Simulation summary

amorphous InGaZnO4 surface at a coverage of 6.9 OH per nm², C atom (in C8H20N2OTa; bonded to 2 H, N and C; one of 2 alike) of the adsorbed product of the step O-Ta(NtBu)(NEt2)2* + H2O → O-Ta(NtBu)(NEt2)(OH)* + HNEt2 (earlier: Ta(NtBu)(NEt2)3 binds at O-H and loses NEt2 as HNEt2), adsorbed at an areal density of 0.86/nm² | r²SCAN+rVV10 (remark: one small patch, and a learned potential made the glass; the surface is metastable, as it has a lower form; the product may have lower forms) | shortest C-H bond distance: 1.09 Å | max. C-H bond distance: 1.10 Å | d(C–N): 1.47 Å | d(C–C): 1.52 Å | vertical distance above the highest heavy atom of the adsorbate-free surface: 2.0 Å
I transfer from adsorbed SiClI3 to the Mo/Si-terminated tetragonal MoSi2(110) surface to give SiClI2* and I* | harmonic transition-state theory on r²SCAN+rVV10//rev-vdW-DF2 (remark: the same calculation in rev-vdW-DF2 missed its lab check on barriers; the barrier may be too low, as DFT didn't follow the whole path) | lg(k_fwd/s⁻¹) at 200 °C: 9.1 | lg(k_fwd/s⁻¹) at 300 °C: 9.7 | lg(k_fwd/s⁻¹) at 400 °C: 10.1 | log10 of the site-normalized backward rate constant in s⁻¹ at unit coverages, 300 °C: 1.9 | reactive sticking coefficient at 300 °C (log10): 0.0
amorphous MgAl2O4, reaction Al-O + HF → Al-F + H-O of one molecule with one Al-O bond, at one 1.73 Å bond picked as typical, with the attacked Al bonded to 4 O, and the leaving O to 2 Al and 2 Mg at angles of 118°, 127° and 130° to the bond | r²SCAN+rVV10 (remark: a learned potential made the glass; other bonds change too; the molecule falls apart with no barrier; the attacked bond doesn't fully break) | ZPE correction to ΔE_rxn (relative to the separated gas molecule and glass): 0.13 eV
diamond (C), (Mg_C–Mg_C) defect complex, lowest-energy configuration for each charge state | HSE06 | lowest diagonal component of the elastic dipole tensor in its principal axes, for charge state -2 and a Fermi level at the valence band edge (positive if it swells the crystal): 23.7 eV | elastic dipole tensor, middle principal component, q = -2, EF at VBM, positive if the defect expands the lattice: 66.3 eV | largest principal value of the elastic dipole tensor in charge state -2 with the Fermi level at the VBM (positive for lattice expansion): 66.3 eV
initially bare tetragonal SrTiO3(001), SrO-ended, after replacing 5.0 O per nm² by 2 Br each, removal of one surface atom as SrBr2(g), 1.21 nm² cell | RPBE//r²SCAN+rVV10 (remark: not checked against measurements; a rebuilt layer, which a real surface needn't reach; an upper bound) | energy of removal at the most favourable site found, using surface ligands where any are needed: 1.75 eV
polar orthorhombic (Pca21) Hf0.5Zr0.5O2 with Ca on 3.12% of the cation sites and Ta on 6.25% of the cation sites, fully relaxed (zero stress), one Zr15Hf14Ta2CaO64 SQS realization, single ferroelectric domain, Voigt axes 1 ∥ long lattice vector and 3 ∥ P counted from fluorite | r²SCAN+rVV10 (remark: not checked against measurements) | elastic stiffness coefficient c44 (Voigt notation): 91 GPa | elastic stiffness coefficient c55 (Voigt notation): 92 GPa | elastic stiffness coefficient c66 (Voigt notation): 131 GPa
InP (F-43m) with Al on 3.12% of the In sites (6.1×10²⁰ cm⁻³), periodic array of neutral dopants, at the undoped r2SCAN+rVV10 lattice, no spin-orbit coupling | HSE06 on r²SCAN geometries (remark: not checked against measurements) | shift of the valence band maximum on doping, referenced to the host atomic cores: -0.021 eV | remaining spectral weight at the top of the valence band: 98 % | Al-projected weight of the valence-band edge: 0.3 % | host-core-aligned shift of the conduction band minimum (CBM) with doping: 0.008 eV | spectral weight retained by the conduction band edge: 100 % | atom-projected weight of Al at the conduction band edge EC: 0.9 %
first transition state in the aqueous cleavage of the Ge-Ge bond of GeH3-GeH3 (a cluster model of germanium) by OH⁻ with N(CH3)4⁺, 3 further explicit waters, etchant at 1 mol/L, its parts already together, direct path with no adduct; at this point: Ge-O forms, Ge-Ge breaks and H transfer | ωB97M-V/SMD//B3LYP-D4 | Ge(central)–Ge(leaving) Wiberg index: 0.46 | charge of the central Ge in Knizia's intrinsic atomic orbital scheme: 0.63 e | IAO charge q(Ge) of the leaving atom: -0.22 e | Wiberg bond index of the forming Ge–O bond: 0.50
tin in place of an ruthenium atom in amorphous Ru80P20, mean of the per-site values | RPBE on r²SCAN geometries (remark: not checked against measurements; a learned potential made the glass) | substitution energy relative to bulk Sn and bulk Ru: 0.11 eV
ordered Hf0.5Zr0.5O2 (space group Pc, monoclinic), C_O defect, at an O site coordinated by 1 Hf and 2 Zr (mean distance 2.11 Å), magnetic moment 1 μB in charge state +1 and 0 μB in charge state 0, metastable configuration in charge state +1 | HISS (remark: one charge is never the lowest (negative U)) | mass-weighted structural difference ΔQ = (Σ mi ΔR_i²)^½ between charge states +1 and 0: 2.58 amu^½ Å | peak atomic displacement for the +1/0 charge-state pair: 0.13 Å
ZrO2 in the polar orthorhombic Pca2_1 structure with Mg replacing 3.12% of the cations and O vacancies on 1.56% (compensating) and 3.12% (uncompensated) of the O sites, fully relaxed (zero stress), one Zr31MgO61 SQS realization, single ferroelectric domain, Voigt axes 1 ∥ long lattice vector and 3 ∥ P counted from fluorite | r²SCAN+rVV10 (remark: not checked against measurements; functionals disagree widely) | piezoelectric coefficient e33: -1.53 C m⁻²
gaseous Se(NH2)(NHtBu), name: amido(tert-butylamido)selenium | ωB97M-V without VV10//ωB97X-D3(BJ) | molecular dipole moment: 2.06 D
β-Si3N4(10-10) with a mixed termination of 4.5 NH2 nm⁻² and 4.5 NH nm⁻², etch step (*N)2Si(OH)2 + H2O(g) → (*N)Si(OH)3 + *NH (H2O breaking the Si-N back bond; once the site has reacted with 1 H2O), 1.32 nm² supercell | transition-state theory on HSE06-D3(BJ)//r²SCAN+rVV10 (remark: r2SCAN+rVV10 missed its lab check on barriers; a lower path may exist) | log10 of the forward rate per vacant site (s⁻¹) from the gas at a reactant partial pressure of 1 Torr and 25 °C: -28.1 | log10 of the forward rate per vacant site (s⁻¹) from the gas at a reactant partial pressure of 1 Torr and 250 °C: -15.2 | log10 of the forward rate per vacant site (s⁻¹) from the gas at a reactant partial pressure of 1 Torr and 600 °C: -8.3 | log10 of the rate constant in s⁻¹ for passage from the adsorbed state through the TS at 25 °C: -27.5 | log10 of the rate constant in s⁻¹ for passage from the adsorbed state through the TS at 250 °C: -10.6 | log10 of the rate constant in s⁻¹ for passage from the adsorbed state through the TS at 600 °C: -1.7
TaC (space group Fm-3m, cubic), vacancy-mediated migration of Sb, replacing carbon, with a carbon-site vacancy as its partner | optB86b-vdW on r²SCAN geometries (remark: not checked against measurements; activation energies built on it missed their lab check) | migration barrier in all three dimensions: 3.88 eV | highest transition-state energy among the impurity hops, referenced to the ground-state impurity–vacancy complex: 3.74 eV
Ru(0001)-(2×2) with 0.25 ML of O in hcp sites, surface Ru atom (bonded to 9 Ru, and to Br and Ti of the adsorbate; 1.2 Å below the adsorbate-free surface's top heavy atom) beside intact adsorbed TiBr4, adsorbed at an areal density of 0.99/nm² | r²SCAN+rVV10 (remark: partly dissociated, with a bond stretched by over 18%; at best metastable, as a reacted form is lower; a bond of the surface opens) | smallest bonded Ru–Ru distance: 2.58 Å | longest Ru–Ru bond length: 2.81 Å | Ru–Br(ads) bond length: 2.60 Å | Ru–Ti(ads) bond length: 3.04 Å
Ni(CH2CHCH2)2* scission to Ni(CH2CHCH2)(CH2CCH2)* + H* over Ni-terminated δ-phase Ni2Si (100) (lattice axes b < a < c) carrying 2.9 preadsorbed CH2CHCH2 per nm², 1.05 nm² surface supercell | harmonic transition-state theory on rev-vdW-DF2 (remark: this method missed its lab check on clean surfaces' barriers; the layer rearranges into a higher form than its reference, and a lower one may exist; may be too fast, as any rise to the separated fragments isn't counted) | lg(k_fwd/s⁻¹) at 200 °C: 1.0 | lg(k_fwd/s⁻¹) at 300 °C: 3.0 | lg(k_fwd/s⁻¹) at 400 °C: 4.4 | log10 γ (reaction probability per gas-phase collision with the surface, no blocking by the layer, 300 °C): -7.9
amorphous InGaZnO_x (In/Ga/Zn molar ratio 10/1/1), Zn atom (bonded to 4 O; to 5 O without the defect; 3.32 Å from the defect) at an O vacancy holding one H (charge +1; as H on metal; the missing O was bonded to 3 In and 1 Zn; nearest metals In at 2.2 Å, In at 2.3 Å, Zn at 2.7 Å, In at 2.7 Å and Zn at 3.6 Å) | r2SCAN (remark: not checked against measurements; a learned potential made the glass; without the cell's charged background, about 0.2 eV higher per unit of positive charge; with the core hole its sign may differ) | initial-state Zn 1s core-level shift (CLS) from the mean Zn binding energy in the defect-free film: -0.26 eV | initial-state chemical shift of the Zn 1s XPS binding energy from the same atom's defect-free value: 0.10 eV
zinc-blende InP (space group F-43m, cubic), As_In defect, N↑ − N↓ equivalent to 1 μB at q = +1 and 0 μB at q = 0 | HISS (remark: from an extrapolated curve; such barriers missed their lab check, and real ones can be far lower) | ΔEb for electron capture, q = +1 (classical, from potential energy curves along the configuration coordinate): 0.18 eV
thermal ALD of CuAl on Al/Cu-terminated η2-CuAl(001) (axes b < c < a) from Cu(hfac)2, then Al(CH3)3, doses: 10 Pa for 2 s then 100 Pa for 10 s, with 5 s purges, hfac: hexafluoroacetylacetonate | a mean-field microkinetic model on RPBE//rev-vdW-DF2 (worse than guessing on published processes) (remark: this model missed its lab check; the precursor already loosens a ligand as it lands; the model has no sink for the precursor's carbon, so any that stays limits growth; saturation is unsure, as dense layers rebuild the surface; no growth of CuAl, with solid C favoured; that may be false, as this functional puts deposition too far uphill) | net GPC (Al, 200 °C): 0.00 atoms/nm² | net GPC (Cu, 200 °C): 0.00 atoms/nm²
wurtzite AlN (space group P63mc, hexagonal), (Y_Al–Sc_Al) defect complex, charge -1, spin 1/2, about C1 symmetry, nucleus: Al with 4 N at 1.85 to 1.90 Å, 5.4 Å from the atom with the most spin | DD-PBE0 on HSE06 geometries (remark: rough, as it's sensitive to the k-mesh; the isotropic part lacks core polarization) | isotropic component of the aluminum-27 hyperfine interaction: 16.3 MHz | ²⁷Al anisotropic hyperfine constant b (A∥ = a + 2b): 0.60 MHz
CCHCHCHCCHCHC* → CHCHCCHCHC* + CHC* on Pt(111) | harmonic transition-state theory on RPBE//rev-vdW-DF2 | lg(k_fwd/s⁻¹) at 200 °C: 1.9 | lg(k_fwd/s⁻¹) at 300 °C: 4.0 | lg(k_fwd/s⁻¹) at 400 °C: 5.4 | log10 of the site-normalized backward rate constant in s⁻¹ at unit coverages, 300 °C: 7.3
amorphous InGaZnO_x (In/Ga/Zn molar ratio 4/1/1), Zn atom (neighbours O at 1.91, 1.91 and 2.06 Å; H at 1.64 Å; nearest metal Ga at 3.01 Å; 1.64 Å from the defect) at an O vacancy with one H 2.6 Å away (charge -1; as H on metal; the missing O was bonded to 3 In and 1 Zn; the metals nearest to the vacant site are Ga at 1.7 Å, In at 1.7 Å, In at 2.5 Å, In at 2.9 Å and Zn at 3.2 Å) | r²SCAN ΔSCF (remark: not checked against measurements; a learned potential made the glass; metals trap two of the electrons, and in HSE06 such forms are almost never as stable as charge +1; without the cell's charged background, about 0.2 eV higher per unit of positive charge) | Zn 2p chemical shift in binding energy, referenced to the average of all Zn sites in the defect-free film: -0.33 eV
gaseous MoCl3(NEtMe), name: trichloro(ethylmethylamido)molybdenum | G0W0@ωB97X-D3(BJ)//ωB97X-D3(BJ) (remark: not checked against measurements) | negative of the energy of occupied level 25 relative to vacuum, counted from the highest, degenerate levels grouped: 25.0 eV | negative of the energy of occupied level 26 relative to vacuum, counted from the highest, degenerate levels grouped: 28.5 eV
GaSe-type Ga2SSe bilayer (upper layer Se-Ga-Ga-S, lower layer S-Ga-Ga-Se, from the bottom) sliding from AbbA BccB to AbbA CaaC stacking, bottom-up stacking notation, uppercase anions | LDA (remark: not checked against measurements) | in-plane lattice parameter a constrained to the monolayer value: 3.620 Å | change in the electrostatic potential offset (upper vacuum plateau minus lower): 57.4 mV | out-of-plane 2D switchable polarisation (magnitude of ΔPz/2): 0.254 pC/m | potential energy barrier for sliding one layer over the other: 12.63 meV per unit cell | interlayer sliding barrier per unit area: 1.113 meV/Å^2 | maximum interlayer shear stress: 270 MPa